Simulation summary

rVV10 run on Hf2TaSe3Te3 [#156] finished: softest optical mode frequency at q = 0 (negative if unstable) = 18.01 cm-1
HSE run on NaAlGeO4 [#82], lattice parameters set to NaGaGeO4 values finished: calculated lowest direct bandgap = 6.056 eV
r²SCAN run on CdPbSe2 [#123] finished: softest optical mode frequency at q = 0 (negative if unstable) = 20.70 cm-1
HSE06+D3(BJ) run on beta-As2Te3 finished: calculated band gap = 0.3 eV; vs measured: As2Te3 (amorphous): optical gap 0.83 eV (298 K, Tauc gap)
r2SCAN+D3(BJ) run on YSi2TaO8 [#119] finished: V/N = 11 Å3/atom
HISS run on CaAuAl [#189], lattice parameters set to CaCuAl values finished: electronic density of states near the Fermi level (within about 0.2 eV) = 0.426 states/eV per atom
MACE-MPA-0 (machine-learned potential) run on Zr8Pt2AgAu [I4/mmm] finished: softest optical mode frequency at q = 0 (negative if unstable) = 51.71 cm-1
PET-MAD-S 1.6 (machine-learned potential) run on ScY4N5 [#87] finished: K0 = 151 GPa